Computed values

compound & symmetry & system & functional & remark & result \\
\hline
hydroxylated anatase TiO2(001), with 4.7 terminal OH per nm² & - & reaction O-H* + O-Ti(OMe)3* → (O)2Ti(OMe)2* + MeOH (later ligand exchange; following O-H* + Ti(OMe)4 → O-Ti(OMe)3* + MeOH; the grafted Ti is bonded to one O and one OH of the surface), 1.28 nm² cell & HSE06-D3(BJ)//r²SCAN+rVV10 & not checked against measurements; may be largely strain; other bonds change too & reaction energy (to the separated products) 1.23 eV; desorption energy of the gaseous product 0.43 eV \\
Mo(PF3)6 adsorbed on Mo(110) precovered with 3.4 I per nm² & - & 1.75 nm² cell & r²SCAN+rVV10//rev-vdW-DF2 & the same calculation in rev-vdW-DF2 missed its lab check on clean surfaces; a ligand is bound by another atom than usual & adsorption energy (negative if bound) -1.03 eV \\
reactant complex of the gas-phase ligand exchange SiF4 + Si(CH3)3(N(CH3)2) → SiF3N(CH3)2 + SiF(CH3)3 & - & multiplicity = 1 & ωB97X-D3(BJ) & - & Si-F distance (bond that the reaction forms) 2.95 Å; Si-F Mayer bond order (bond that the reaction forms) 0.03 \\
F at the Cu(111)/TiN(111) coincidence interface with Ti-terminated TiN & - & A = 0.66 nm² per solute, coincidence lattice of 4:3 surface meshes, azimuthal rotation 30°, TiN strained by -2.4% and -2.4% & PBEsol & the same calculation in r2SCAN missed its lab check; an idealized interface, with no sites tried inside the TiN; the conductor would break within itself first & Rice-Wang change in the work of separation per solute atom (negative if embrittling) (solute on the Cu fracture surface) -0.89 eV \\
HfZrO4 & Pc & La on Hf's site next to a vacancy of O, polar orthorhombic phase, Hf and Zr in alternate (001) planes, charge +2, spin 1/2, on the O site with 2 Hf and 1 Zr at a mean 2.11 Å, about C1 symmetry, nucleus: O with 2 Hf at 2.05 to 2.12 Å and 1 Zr at 2.16 Å, 2.68 Å from the atom with the most spin & r²SCAN on HSE06 geometries & the defect's images may have set the spin's place & quadrupole coupling eQVzz/h of ¹⁷O 0.72 MHz; net spin on the atom (in its Voronoi cell) 0.058 electrons \\
HfO2 & Pca21 & Ti on Hf's site next to interstitial H, charge 0, spin 1/2, about C1 symmetry, nucleus: O with 1 Ti at 2.08 Å and 3 Hf at 2.12 to 2.22 Å, 2.08 Å from the atom with the most spin & HSE06 & the electron may be partly the host's own & principal ¹⁷O hyperfine value (smallest in size) -1.75 MHz; principal ¹⁷O hyperfine value (middle in size) 5.04 MHz; principal ¹⁷O hyperfine value (largest in size) 5.22 MHz; core-polarization part of the isotropic ¹⁷O hyperfine coupling 0.45 MHz \\
amorphous Ga-Zn oxide (Ga:Zn = 1:5) & - & O atom (bonded to 2 Ga and 1 Zn; 3.24 Å from the defect) at an O vacancy (charge +2; the missing O was bonded to 4 Zn; nearest metals Zn at 1.6 Å, Zn at 1.9 Å, Zn at 2.2 Å, Zn at 2.5 Å and Zn at 3.1 Å) & LAK on r²SCAN geometries & such values missed their lab check; a learned potential made the glass; includes a lasting rearrangement of the glass; the sign means little, as η is near 1 & quadrupole coupling C_Q of ¹⁷O 3.01 MHz \\
amorphous InGaO_x (In/Ga = 1/2) & - & Ga atom (with a share of the trapped electrons; neighbours O at 1.88, 1.99, 2.03 and 2.08 Å; nearest metal In at 2.74 Å; 1.72 Å from the defect) at an O vacancy (charge 0; the missing O was bonded to 1 In and 2 Ga; nearest metals In at 1.6 Å, Ga at 1.7 Å, Ga at 2.4 Å, Ga at 3.2 Å and Ga at 3.7 Å) & HSE06 on r²SCAN geometries & such values missed their lab check; a learned potential made the glass & quadrupole coupling C_Q of ⁷¹Ga -14.9 MHz; field-gradient asymmetry η 0.68 \\
gaseous RhCl2(NH2) & - & name: amidodichlororhodium & binary-encounter-Bethe (BEB) theory on G0W0 levels//ωB97X-D3(BJ) & not checked against measurements; a ground state's spin is unsure & total electron-impact ionization cross section at 70 eV 15.9 Å²; total electron-impact ionization cross section at 100 eV 15.4 Å²; total electron-impact ionization cross section at 200 eV 12.3 Å²; total electron-impact ionization cross section at 500 eV 7.27 Å²; total electron-impact ionization cross section at 1000 eV 4.41 Å² \\
cubic tantalum monocarbide & No. 225 & Ir(i) diffusion & r²SCAN & - & Bader charge of Ir (at the transition state) -0.44 e; magnetic moment of Ir (at the transition state) 0 μB; relaxation volume (at the transition state) 26.6 Å³; shortest Ir-C distance (at the transition state) 1.94 Å; shortest Ir-Ta distance (at the transition state) 2.17 Å \\
gaseous Te(CF3)Cl & - & name: chloro(trifluoromethyl)tellurium & binary-encounter-Bethe (BEB) theory on G0W0 levels//ωB97X-D3(BJ) & not checked against measurements & total electron-impact ionization cross section at 70 eV 12.7 Å²; total electron-impact ionization cross section at 100 eV 12.6 Å²; total electron-impact ionization cross section at 200 eV 10.4 Å²; total electron-impact ionization cross section at 500 eV 6.35 Å²; total electron-impact ionization cross section at 1000 eV 3.92 Å² \\
SiGe (space group F-43m) doped with 3.7×10²⁰ cm⁻³ Se occupying 1.56% of the Ge sublattice & - & periodically doped ordered alloy, neutral impurities, r2SCAN cell parameters from before doping, excluding SOC & LAK on r²SCAN geometries & not checked against measurements; its carriers are neither clearly free nor bound & shift of the valence band edge on doping (aligned at the host's cores) -0.043 eV; spectral weight kept by the valence band edge 98 %; share of the valence band edge on Se 0.7 % \\
SiH3N(CH3)2* scission to SiH2N(CH3)2* + H* on Si-terminated CoSi2 (111) precovered by 3.4 C5H4Et (EtCp) nm⁻² & - & slab area 1.49 × 10⁻¹⁴ cm² per cell & optB88-vdW//rev-vdW-DF2 & the same calculation in rev-vdW-DF2 missed its lab check on clean surfaces' barriers; the layer has a lower arrangement that the search missed; the barrier may be too high, as the path starts above the reactants' lowest state & activation barrier from the adsorbed reactant 1.85 eV; energy of the transition state relative to the gas-phase reactant 1.29 eV \\
reaction Ir(C2H4)2(Cp)* → Ir(C2H4)(Cp)* + C2H4* on Ir(211) precovered with 5.5 H per nm² & - & slab area 1.82 × 10⁻¹⁴ cm² per cell & r²SCAN+rVV10//rev-vdW-DF2 & the same calculation in rev-vdW-DF2 missed its lab check on clean surfaces' barriers & energy of the transition state relative to the gas-phase reactant -3.40 eV \\
Cl_i in a-Ga-Zn-O (Ga:Zn = 1:1) & - & site where the -1 charge state is a chloride anion, Cl coordinated to three Zn atoms at 2.27, 2.59 and 2.73 Å, EF at the conduction band edge, with respect to 1/2 Cl2 & HSE06 & a learned potential made the glass; not checked against measurements; one site in one model; includes a lasting rearrangement of the glass & formation energy (charge -1) -2.12 eV \\
bare (111)-oriented silver surface & - & ordered monolayer of the phosphonic acid C6H6F9O3P (R-PO(OH)2 → RPO3H* + ½ H2, R = 1H,1H,2H,2H-perfluorohexyl) & rev-vdW-DF2 & not checked against measurements; a small difference, which magnifies errors & reaction energy per added molecule (on going from 2.32 to 2.78 per nm², negative if favourable) -1.5 eV; reaction energy per added molecule (on going from 2.78 to 3.47 per nm², negative if favourable) -1.5 eV \\